rhombohedral Hf$_{2}$CoNiSi$_{2}$ (R3m), +0.5% uniaxial strain along [0001] by PBEsol -> ⟨ε$_{⊥}$⟩ -0.202 %
hexagonal HfN (P6$_{3}$/mmc), -1.2% uniaxial strain along [0001] by PBEsol -> ⟨ε$_{⊥}$⟩ 0.233 %
tetragonal AgCuZn$_{2}$ (P4/mmm), +1.5% uniaxial strain along [110] by PBE -> ⟨ε$_{⊥}$⟩ -0.551 %
trigonal ordered W$_{0.5}$Mo$_{0.5}$N (P3m1), -0.5% uniaxial strain along [11-20] by PBE -> ⟨ε$_{⊥}$⟩ 0.167 %